First-principles data

Crystal  Case  Theory  Remark  Result
amorphous InGaZnO4 (cooled at 3 K/ps)  O atom (bonded to 3 Ga; 2.74 Å from the defect) at interstitial H (charge +1; as a hydroxyl; nearest metals Ga at 2.3 Å, In at 2.5 Å, In at 2.8 Å, In at 3.1 Å and Zn at 3.2 Å)  HSE06 on r2SCAN geometries  such values missed their lab check; a learned potential made the glass  quadrupole coupling C_Q of ¹⁷O 5.48 MHz
amorphous 1:1:2 indium-gallium-zinc oxide  O atom (bonded to 1 In and 2 Zn at 1.94 to 2.17 Å), sample 1, generated by quenching, no defect introduced  DFT (r2SCAN)  such values missed their lab check; a learned potential made the glass  quadrupole coupling C_Q of ¹⁷O 4.36 MHz; field-gradient asymmetry η 0.17
amorphous 10:1:1 indium-gallium-zinc oxide  O atom (bonded to 3 In and 1 Ga at 1.97 to 2.20 Å), sample 3, generated by quenching, no defect introduced  HSE06 on r2SCAN geometries  such values missed their lab check; a learned potential made the glass; the sign means little, as η is near 1  quadrupole coupling C_Q of ¹⁷O 1.60 MHz
a-GaZnO (Ga:Zn = 1:1)  O atom (bonded to 2 Ga and 1 Zn; 3.15 Å from the defect) at an O vacancy holding one H (charge +1; as H on metal; the missing O was bonded to 2 Ga and 2 Zn; nearest metals Ga at 1.8 Å, Zn at 2.0 Å, Ga at 2.5 Å, Zn at 2.7 Å and Zn at 2.9 Å)  LAK on r2SCAN geometries  such values missed their lab check; a learned potential made the glass  quadrupole coupling C_Q of ¹⁷O 5.02 MHz